formula; symmetry; system; theory; BEEF-vdW uncertainty in the adsorption energy of CO [eV]
(0001)-oriented TiInB surface; P-6m2; slab: large; the study of adsorption in BEEF-vdW (on RPBE's structures); 0.05